{"formula": "rhombohedral Ge2 Se1 Te1", "sg": "No. 166", "case": "gap: G0W0, wavelength: 1064, thickness: 500", "xc": "r²SCAN with independent particles and G0W0's gap, where absorption reaches 1 per μm", "remark": "by direct transitions alone, 0.44 eV above the indirect gap", "photon energy at which absorption reaches 1 per μm [eV]": 0.92}
{"formula": "Rb2CdZnP2", "sg": "Pmm2", "case": "gap: HSE06, wavelength: 589, thickness: 500", "xc": "r²SCAN with independent particles and HSE06's gap, where absorption reaches 1 per μm", "remark": "by direct transitions alone, 0.14 eV above the indirect gap", "photon energy at which absorption reaches 1 per μm [eV]": 1.18}
{"formula": "gamma-InSe", "sg": "R3m", "case": "gap: HSE06, wavelength: 589, thickness: 500", "xc": "r²SCAN+rVV10 with independent particles and HSE06's gap, where absorption reaches 1 per μm", "photon energy at which absorption reaches 1 per μm [eV]": 1.24}
{"formula": "thortveitite-type Ca2As2O7", "xc": "an independent-particle absorption spectrum (r²SCAN, shifted to HSE06's gap)", "photon energy at which absorption reaches 1 per μm [eV]": 5.79, "electronic permittivity by independent particles": 2.83, "Abbe number": 54.1, "spread of the onset of absorption between polarisations [eV]": 0.70, "computed height of the onset of absorption above the band gap [eV]": 0.09}
{"formula": "tetragonal As4 Li2 Si1 Zn3", "sg": "No. 121", "xc": "r²SCAN with independent particles and r²SCAN's gap, where absorption reaches 1 per μm", "photon energy at which absorption reaches 1 per μm [eV]": 1.17}
{"formula": "tetragonal N4 Sr3 W1", "sg": "No. 114", "case": "gap: own, wavelength: 589, thickness: 500", "xc": "r²SCAN with independent particles and r²SCAN's gap, where absorption reaches 1 per μm", "remark": "by direct transitions alone, 0.22 eV above the indirect gap", "photon energy at which absorption reaches 1 per μm [eV]": 2.73}
{"formula": "orthorhombic Cl2 Hg1", "sg": "No. 62", "xc": "an independent-particle absorption spectrum (r²SCAN, shifted to HSE06's gap)", "photon energy at which absorption reaches 1 per μm [eV]": 4.56, "electronic permittivity by independent particles": 3.73, "Abbe number": 27.4, "computed height of the onset of absorption above the band gap [eV]": 0.45}
{"formula": "Hg3GaSn2F9", "sg": "P-1", "xc": "r²SCAN with independent particles and HSE06's gap, where absorption reaches 1 per μm", "remark": "by direct transitions alone, 0.51 eV above the indirect gap", "photon energy at which absorption reaches 1 per μm [eV]": 2.64}
{"formula": "Na4BaAs2", "sg": "R-3m", "xc": "r²SCAN+rVV10 with independent particles and r²SCAN+rVV10's gap, where absorption reaches 1 per μm", "remark": "by direct transitions alone, 0.06 eV above the indirect gap", "photon energy at which absorption reaches 1 per μm [eV]": 1.20}
{"formula": "monoclinic Ge1 H6 K2 Sn1", "sg": "No. 6", "case": "gap: G0W0, wavelength: 1550, thickness: 500", "xc": "r²SCAN+rVV10 with independent particles and G0W0's gap, where absorption reaches 1 per μm", "remark": "by direct transitions alone, 0.16 eV above the indirect gap", "photon energy at which absorption reaches 1 per μm [eV]": 3.94}
{"formula": "rhombohedral Al4 N10 Zn3 Zr3", "sg": "No. 160", "case": "gap: HSE06, wavelength: 589, thickness: 500", "xc": "r²SCAN with independent particles and HSE06's gap, where absorption reaches 1 per μm", "remark": "by direct transitions alone, 1.02 eV above the indirect gap", "photon energy at which absorption reaches 1 per μm [eV]": 3.43}
{"formula": "triclinic In2 Mg1 Se4", "sg": "No. 2", "case": "gap: HSE06, wavelength: 1550, thickness: 500", "xc": "r²SCAN with independent particles and HSE06's gap, where absorption reaches 1 per μm", "remark": "by direct transitions alone, 0.22 eV above the indirect gap", "photon energy at which absorption reaches 1 per μm [eV]": 2.10}